Calculated properties

We ran r2SCAN meta-GGA on Al<sub>2</sub>InSc<sub>4</sub>N<sub>7</sub> in R3m and found that its heat of formation is -1.6 eV per atom. When ZnP2 (phase not stated) is measured, the formation enthalpy is -101.7 kJ/mol (298 K, relative to white phosphorus). We ran r2SCAN meta-GGA on zinc diphosphide in Pna2<sub>1</sub> and found that its heat of formation is -0.3 eV per atom. We ran HSE06 hybrid DFT on AgRh<sub>2</sub>Ca<sub>2</sub> in Immm and found that its heat of formation is -0.3 eV per atom. In the lab, Zn2SiO4 (R-3) shows a formation enthalpy of -1636.7 kJ/mol (298 K). We ran r2SCAN+D4 on zinc silicate in Cmc2<sub>1</sub> and found that its heat of formation is -2.1 eV per atom.